At the B3PW91 level, As3CdO6Tl in R3 shows a calculated minimum direct band gap of 4.418 eV.